Simulation summary

Formula	Symmetry	System	Functional	Remark	⁸⁹Y Fermi contact coupling a$_{iso}$ [MHz]	Anisotropic ⁸⁹Y hyperfine parameter b (A∥ = a + 2b) [MHz]
C-type yttrium oxide	-	Fe atom occupying an Y lattice site (Fe$_\text{Y}$), charge +1, spin 2, on the Y site with 6 O at a mean 2.28 Å, about Ci symmetry, nucleus: Y with 6 O at 2.25 to 2.43 Å, 3.48 Å from the atom with the most spin, mean of 2 alike	HSE06	hardly checked against measurements for such a metal; the isotropic part lacks core polarization	-0.96	-0.16
α-alumina	R$\bar{3}$c	La-Y pair (La$_\text{Al}$–Y$_\text{Al}$), charge +1, spin 1/2, about C1 symmetry, nucleus: Y with 10 O at 2.02 to 3.06 Å, part of the defect, 2.51 Å from the atom with the most spin	DD-PBE0 on HSE06 geometries	the isotropic part lacks core polarization	8.53	-0.27